Within r²SCAN+rVV10, the reaction O-[C6H11]* + Hf(NMe2)4 → O-Hf(NMe2)3* + [C6H11]NMe2 (Hf(NMe2)4 = tetrakis(dimethylamido)hafnium) at a full inhibitor layer of 3-hexyne (bound by hexyne + H* → C6H11*; 2.7 per nm²) on non-crystalline TiO2 with 4.1 surface OH groups per square nanometer (1.46 nm² cell) (remark: one patch of a glass that a learned potential made) is found to have a reacting C-N distance at the transition state of 1.48 Å, a reacting Hf-O distance at the transition state of 2.07 Å, a reacting C-O distance at the transition state of 1.84 Å and a reacting Hf-N distance at the transition state of 2.66 Å.